{"formula": "a free-standing (100) film of 6 cation layers cut from antipolar orthorhombic (Pbca) Hf0.5Zr0.5O2", "case": "indexed on a 10.0 × 5.2 × 5.1 Å cell, Hf and Zr in alternate planes, with 1 HCl taken up on each face per 27 Å² cell", "xc": "r2SCAN+rVV10", "remark": "not checked against measurements; the bare film is only metastable; sensitive to the arrangement of H", "ionisation potential shift relative to the clean slab (measured from the bulk valence band maximum, averaged over the two faces) [eV]": 0.53}
{"formula": "a free-standing (011) film of 8 cation layers cut from polar orthorhombic (Pca21) HfO2", "case": "polar axis c, with 1 H2O taken up on each face per 37 Å² cell", "xc": "r2SCAN+rVV10", "remark": "not checked against measurements; the bare film is only metastable; it may have no barrier to the lower form; sensitive to the arrangement of H; only metastable", "ionisation potential shift relative to the clean slab (measured from the bulk valence band maximum, averaged over the two faces) [eV]": 0.68}
{"formula": "a free-standing (110) film of 12 cation layers cut from anatase (I41/amd) TiO2", "case": "with 3 H2O taken up on each face per 25 Å² cell", "xc": "one-shot HSE06 on r2SCAN+rVV10 orbitals and geometries", "remark": "not checked against measurements; some molecules are loosely bound and turn easily; sensitive to the arrangement of H", "ionisation potential shift relative to the clean slab (measured from the bulk valence band maximum, averaged over the two faces) [eV]": -1.14}